At the r2SCAN level, NaLiSb$_{2}$Se$_{4}$ (P2$_{1}$/m, No. 11) (SL with (m, n) = (2, 2)) (remark: doubtful: differences from other cells or methods may come from unequal k-meshes, smearings or other settings) shows an average nearest-neighbour interatomic distance of 2.689 Å.

At the r2SCAN level, ZrTiSiGe (Pm, No. 6) shows an average DOS within approximately ±0.4 eV of the Fermi level of 0.352 states/eV per atom.

At the PBE level, Li$_{2}$VSeS (Cmm2, No. 35) (SL with (m, n) = (2, 2)) shows a calculated E$_{g}$ of 0.00 eV.

According to PBE, InGa$_{2}$AlAs$_{4}$ (Pm, No. 6) (remark: doubtful: the gap is so narrow that the bands may be inverted) has a direction-averaged hole mass m$_{h}$ (harmonic mean) of 0.074 m₀.

According to PET-OMAD-S (machine-learned potential), PbSiSn$_{2}$ (R3m, No. 160) has an elastic constant C$_{44}$ of 12.16 GPa and a highest Γ-point phonon frequency of the simulation cell of 303.0 1/cm.

At the PBEsol level, In6PNAs4 (Pmm2) (1 + 1 superlattice) shows a formation energy from the elements of -0.10 eV/atom.

At the PBE level, Ga$_{3}$SbPAs (Pmm2, No. 25) (SL with (m, n) = (1, 1)) shows a formation energy from the elements of -0.27 eV/atom.

At the PBEsol level, SrSO$_{3}$ (P2$_{1}$/m, No. 11) shows a direction-averaged hole mass m$_{h}$ (harmonic mean) of 2.153 m₀.

At the PBEsol level, ScAlB$_{2}$N$_{4}$ (P3m1, No. 156) (SL with (m, n) = (1, 1)) shows a calculated density of 3.452 g cm⁻³, an average nearest-neighbour interatomic distance of 1.667 Å, an a-axis length of 2.922 Å, a unit-cell parameter c of 9.730 Å, a mean Al–neighbor distance (4 nearest neighbors) of 1.838 Å and a mean Sc–neighbor distance (4 nearest neighbors) of 1.998 Å.

According to PBEsol, InGa$_{2}$AlP$_{4}$ (Pm, No. 6) has a direction-averaged hole mass m$_{h}$ (harmonic mean) of 0.231 m₀.

At the PBE level, Au$_{3}$CuSn$_{2}$Sb$_{2}$ (P2, No. 3) (SL with (m, n) = (2, 2)) shows a formation energy from the elements of -0.09 eV/atom.

At the rSCAN level, In$_{3}$Ga$_{3}$P$_{5}$As (Cm, No. 8) (SL with (m, n) = (1, 1)) shows a calculated E$_{g}$ of 1.04 eV.